DFT results

* methylated a-SiO2 slab modeling SiOCH, bearing 2.8 Si-CH3 groups and 1.4 OH groups per nm², reaction OH* + Hthd → thd* + H2O (Hthd = 2,2,6,6-tetramethyl-3,5-heptanedione (enol)), lateral cell area 1.45 nm², under 10 Pa of gas: transition-state theory on optB88-vdW//r²SCAN+rVV10 (remark: r2SCAN+rVV10 missed its lab check on sticking probabilities; a higher saddle may lie on the way; one patch of a glass that a learned potential made; the slab may have a lower form) log10 of the site-normalised net rate (s⁻¹) at 150 °C, parallel reactions not considered -12.1, log10 of the site-normalised net rate (s⁻¹) at 250 °C, parallel reactions not considered -10.0, log10 of the site-normalised net rate (s⁻¹) at 350 °C, parallel reactions not considered -8.9, log10 of the site-normalised net rate (s⁻¹) at 450 °C, parallel reactions not considered -8.1